Crystal  Space group  Case  Theory  Result  observed
BeMn5B2  I4/mcm  -  r²SCAN  bulk elastic modulus 158 GPa  -
W2Ti2C3  R-3m  -  r²SCAN  volume per atom 11.1 Å^3/atom  -
GaInGeTe  Pmma  (111) face  r²SCAN+rVV10  surface energy σ 0.60 J/m2  -
SiO2  Cmc21  -  r²SCAN+rVV10  calculated density 2.08 g/cm^3; E_hull (compound itself excluded from the hull) 30 meV per atom; cohesive energy of the solid 6.53 eV per atom  SiO2 (hexagonal quartz-like): density = 2.65 g/cm³; SiO2 (phase not stated): cohesive energy = 1857 kJ/mol (atomisation enthalpy)